First-principles data

crystal & space group & case & theory & work function [eV] \\
\hline
Cu₂SmGe₂ (0 0 1) & No. 139 & top layer half a plane of Sm, then Ge & r2SCAN & 2.93 \\
CaPdSn & Pnma & (101) surface, ending in Ca over Pd, Ca and Sn & r2SCAN & 3.03 \\
Ru₂CaGeP (1 0 3) & No. 107 & top layer Ru, then Ge & r2SCAN & 4.05 \\
MgHf2Zn3 & P4/mmm & (100) surface, ending in 3 Zn over MgHf2 & r2SCAN & 4.23 \\
AuEr (1 0 0) & No. 221 & top layer half a plane of Au, then Er & r2SCAN & 4.13 \\
cubic Laves phase Al₂Er (1 0 0) & - & top layer Er, then 2 Al & r2SCAN & 3.03 \\
Al₅CoMn₄ (0 0 1) & No. 123 & top layer Al, then Mn, Al, Mn and Al & r2SCAN & 4.30 \\
Heusler SnNi₂Mg (1 1 0) & - & top layer SnNi2Mg, then SnNi2Mg & r2SCAN & 4.21 \\
YRh3O6 & Cmmm & (001) surface, ending in YRhO4 over Rh2O2 & r2SCAN & 3.67 \\
Fe2VSi & Fm-3m & (110) surface, ending in Fe2VSi over Fe2VSi & r2SCAN & 4.63 \\
In₃Zr (0 0 1) & No. 139 & top layer 2 In, then ZrIn & r2SCAN & 4.35 \\
L21 AlMnCu₂ (1 1 1) & - & top layer half a plane of Mn, then Cu & r2SCAN & 3.87 \\
Cs2PdI2Br4 & I4/mmm & (101) surface, ending in half a plane of I over I & r2SCAN+rVV10 & 5.76 \\
Zn₁₃Rh (1 1 0) & No. 12 & top layer 2 Zn, then Zn & r2SCAN & 4.35 \\
Ba8CuIn2 & C2/m & (100) surface, ending in Ba over Cu & r2SCAN & 2.45 \\
Cs5Cd2Tl11 & Amm2 & (011) surface, ending in half a plane of Cs over Cs and Tl & r2SCAN & 1.52 \\
AlLa₂Sb₄ (1 1 1) & No. 115 & top layer half a plane of Al, then La & r2SCAN+rVV10 & 3.45 \\
Ag6PtF12 & R-3 & (0001) surface, ending in 3 F over 3 F and 3 Ag & r2SCAN & 6.36 \\
Ga₂Mn₂Ge (1 0 0) & No. 12 & top layer half a plane of Ge, then MnGa & r2SCAN & 4.35 \\
YScZnGa & F-43m & (111) surface, ending in half a plane of Zn over Y & r2SCAN & 3.53 \\
ZnCu₂Pt (0 0 1) & No. 123 & top layer PtZn, then 2 Cu & r2SCAN & 4.75 \\
HoAu & Pm-3m & (100) surface, ending in half a plane of Au over Ho & r2SCAN & 4.13 \\
CaCu2P2 & I4/mmm & (101) surface, ending in P over Cu & r2SCAN & 4.86 \\
AlPdNi₄P (1 0 0) & No. 123 & top layer Ni₂PdP, then Ni₂Al & r2SCAN & 4.90 \\